Compound  Symmetry  Case  Functional  Remark  Result
AlAg2Sr2  Immm  -  r²SCAN  -  V/N 27.2 A^3/atom
La2Pd2PBiO2  P4mm  -  HSE06  -  density of electronic states g(E) within roughly 0.2 eV on either side of the Fermi level 0.355 states/eV per atom
B1 TaC  -  (110) in-plane biaxial strain of -0.5%  PET-OMat-S (machine-learned potential)  -  elastic strain energy 1.033 meV atom⁻¹; direction-averaged in-plane stress σ_ip (positive for tension) -3.002 GPa
BiHgNaS4  I-4  -  r²SCAN  without LO-TO splitting  highest-frequency Γ mode without LO–TO splitting 321 1/cm
V2ScLuO8  I-4m2  -  LDA  -  V/N 11.8 A^3/atom
MgSr5Se6  C2/m  -  PBEsol  doubtful  electron effective mass 0.39 mₑ
CuMgP  F-43m  -  r2SCANh  -  calculated band gap 1.70 eV
ordered Zn0.25Cd0.75ZrBi  I4mm  -  PBEsol  -  V/N 23.8 A^3/atom
ordered Cd0.2Mg0.8O  I-4m2  -  r²SCAN  -  formation enthalpy -2.48 eV per atom
ZnPd5Nb  P4/mmm  -  HSE06  -  bulk modulus B 160 GPa
ordered Ga0.6Al0.4P0.4Sb0.6  R3m  -  r2SCAN+rVV10  -  calculated band gap 0.48 eV
YSH  P-6m2  -  PET-OMat-S (machine-learned potential)  -  V/N 15.2 A^3/atom